DFT results

| Crystal | Case | Method | Remark | Core-level Si 2p3/2 binding-energy shift (relative to Si bonded to 3 O and C in gaseous SiPh(OMe)3) [eV] |
|---|---|---|---|---|
| amorphous SiO$_2$ with 4.1 OH groups/nm² | Si atom (in a molecule with no bond to the surface; bonded to 3 O and C) of intact adsorbed SiPh(OMe)3, adsorbate coverage of 0.69 per nm² | HSE06 ΔSCF on r2SCAN+rVV10 geometries | not checked against measurements; one small patch, and a learned potential made the glass; the surface is metastable, as it has a lower form | 0.40 |